Simulation summary

Crystal  Case  Theory  Remark  Isotropic ⁷⁵As hyperfine coupling a [MHz]  Axial ⁷⁵As hyperfine coupling b (A∥ = a + 2b) [MHz]
ZB GaAs  As_Ga defect, charge +1, spin 1/2, about Td symmetry, nucleus: As with 4 Ga at 2.45 to 2.46 Å, 3.94 Å from the atom with the most spin, mean of 12 alike  r2SCAN on HSE06 geometries  the isotropic part lacks core polarization; in a test radical the isotropic part was over 25% off the all-electron value  21.7  3.21